Simulation summary

With r2SCAN, we obtain for a (110) slab of La-Zn-In compound La<sub>3</sub>ZnIn<sub>2</sub> (P4/mmm) (10.6 Å thick film) a specific surface energy of 0.80 J m⁻².
With r2SCAN, we obtain for a (100) slab of schreibersite (Fe<sub>2</sub>NiP) (8.9 Å thick film) a specific surface energy of 1.95 J m⁻².
With r2SCAN, we obtain for a (11-20) slab of Mg-Pd-Au compound Mg<sub>4</sub>Pd<sub>3</sub>Au (R-3m) (6.7 Å thick film) a specific surface energy of 1.12 J m⁻².
With rMS-RPBEl, we obtain for Al<sub>2</sub>CS(110) surface (I-42d) (10.6 Å thick film) (remark: doubtful: it includes the strain energy of another functional's geometry) a specific surface energy of 1.44 J m⁻².
With r2SCAN+SOC, we obtain for a (100) slab of Nb-Sn compound Nb<sub>5</sub>Sn (Cmmm) (6.9 Å thick film) (remark: doubtful: it includes the strain energy of another functional's geometry) a specific surface energy of 2.14 J m⁻².
With optPBE-vdW, we obtain for a (0001) slab of Ca-Ir-Zn compound Ca<sub>2</sub>IrZn<sub>6</sub> (P-3m1) (6.0 Å thick film) (remark: doubtful: it includes the strain energy of another functional's geometry) a specific surface energy of 0.88 J m⁻².
With HISS, we obtain for the (11-20) surface of NaO (P63/mmc) (5.5 Å film) (remark: doubtful: it includes the strain energy of another functional's geometry) a specific surface energy of 0.78 J m⁻².
With PET-OMat-S (machine-learned potential), we obtain for hcp Hf(0001) surface (P6<sub>3</sub>/mmc) (12.5 Å thick film) a specific surface energy of 1.84 J m⁻².